Calculated properties

- near-interface V_O for SiO2 on the polar c-plane faces of 4H-SiC, 3.4 Å into the amorphous SiO2 from interface 1, the Si face (0001) of 4H-SiC against SiO2, site bonded to 2 Si: HSE06 hybrid DFT (remark: one site in one model; this method missed its lab check) isotropic 29Si hyperfine parameter at the most spin-polarized atom in charge state +1 -1115.5 MHz
- NiSi2 in Fm-3m, no. 225, unsupported Ø 0.63 nm nanowire with [110] axial orientation, made, wire stoichiometry Ni3Si6, 9 atoms in the 1D unit cell: PBEsol on rescaled r2SCAN geometries N(E_F) 0.333 states/(eV atom)
- charge-compensated Al-doped tetragonal HfO2 (P42/nmc) with Al on 6.25% of cation sites and vacancies on 1.56% of O sites, ε_xx = ε_yy = -3% referred to the polar phase's (111) plane, this phase's own lowest-energy orientation, one SQS realization, Hf30Al2O63: r2SCAN meta-GGA (remark: not checked against measurements; the tetragonal cell is distorted, and is tetragonal only on average) average high-frequency dielectric constant ε_∞ 4.51
- rhombohedral LaAlO3, Ru_Al: r2SCAN meta-GGA Bader charge of the Ru atom in charge state +3 2.20 e, Bader charge of the Ru atom in charge state +2 2.13 e, Bader charge of the Ru atom in charge state +1 1.85 e, Bader charge of the Ru atom in charge state 0 1.52 e, Bader charge of the Ru atom in charge state -1 1.17 e
- indium gallium oxide (amorphous, 1 In per 1 Ga), O atom (neighbours Ga at 1.84 Å (which has 4 O), Ga at 1.92 Å (4 O), In at 2.09 Å (5 O); 2.4 Å from the defect) at an O vacancy (charge +2; the missing O was bonded to 2 In and 1 Ga; nearest metals In at 2.2 Å, In at 2.2 Å, Ga at 2.3 Å, Ga at 3.5 Å and Ga at 3.5 Å), spectrum broadened by 1 eV, photon energies calibrated using the experimental ZnO peak: r2SCAN with half a core hole (remark: not checked against measurements; a learned potential made the glass) O K-edge absorption cross section at the 1st of 3 peaks 1.12 Mb, O K-edge absorption cross section at the 2nd of 3 peaks 0.94 Mb, O K-edge XAS peak height (absolute cross section, 3rd of 3 peaks) 0.93 Mb
- the gas-phase dissociative electron attachment e⁻ + PtMe(cod) → Pt(cod)⁻ + CH3, cod: 1,5-cyclooctadiene: ωB97M-V//ωB97X-D3(BJ) (remark: not checked against measurements) thermochemical reaction threshold ΔE(0 K) 2.14 eV
- wurtzite-type AlN with calcium substituted on 8.33% and hafnium on 8.33% of the cation sites, (0001) film, -1% epitaxial strain, one Al40Ca4Hf4N48 SQS supercell: r2SCAN meta-GGA (remark: not checked against measurements) piezoelectrically stiffened longitudinal sound velocity along the c axis 9.06 km/s
- 4H-SiC, V_Si–P_Si complex, S = 1 defect in 4H, Q = -1, occupying Si_h and Si_k, ~Cs symmetry: r2SCAN on HSE06 geometries (remark: such values missed their lab check; not corrected for spin contamination) D_SS 2018 MHz, absolute value of the rhombic ZFS parameter E (spin-spin part) 387 MHz
- LaO⁺ formation from gas-phase LaOF (e⁻ + LaOF → LaO⁺ + F + 2e⁻): PBE0-D3(BJ)//ωB97X-D3(BJ) (remark: not checked against measurements) thermochemical reaction threshold ΔE(0 K) 11.29 eV
- amorphous HfO2 with 6.7×10¹⁴ OH/cm², reaction [C2H3O2]* + Hf(OtBu)4 → OtBu* + [C2H3O2]Hf(OtBu)3* (Hf(OtBu)4 = tetrakis(tert-butoxo)hafnium) at a full inhibitor layer of acetic acid (bound by AcOH + OH* → C2H3O2* + H2O; 6.7 per nm²), less one molecule per cell,, in-plane cell area 1.19 nm², pressure of the gas 10 Pa: transition-state theory on optB88-vdW//r2SCAN+rVV10 (remark: not checked against measurements; crowded by its periodic images; from a constrained structure, not a true saddle; one patch of a glass that a learned potential made; other bonds change too; the product can fall back, so it assumes a further step that takes 1 s; with estimated vibrations) log10 of net reaction events per site per second at 150 °C, disregarding competing reactions -10.8, log10 of net reaction events per site per second at 250 °C, disregarding competing reactions -9.9, log10 of net reaction events per site per second at 350 °C, disregarding competing reactions -10.5
- gaseous W(CO)3(N2), name: tricarbonyl(dinitrogen)tungsten: ωB97X-D3(BJ) widest C–W–N angle 178 °
- AgCl(100), reaction Ag* + Cl* + SMe2(g) → Ag vacancy + AgCl(SMe2)(g) at a top Ag atom (originally bonded to 4 Cl), 1.81 nm² cell: RPBE//r2SCAN+rVV10 (remark: not checked against measurements; the whole slab distorted, so it may not be the real surface) ΔE_overall per atom removed -0.15 eV